Calculations on YbRbS₂ (No. 166) with r2SCAN+rVV10 yield a log moment slope with log volume of -0.12 and a hydrostatic bulk modulus of 46.6 GPa.
With HSE06, we obtain for HoNdCs₂O₄ (No. 164) (remark: 4f levels left out) a calculated least direct gap of 4.34 eV.
With r²SCAN, we obtain for LaCaON (No. 51) a distance to the next valence band of 0.22 eV.
Calculations on Ag(NH₃)CN (No. 57) with HSE06 yield a calculated band gap of 3.04 eV.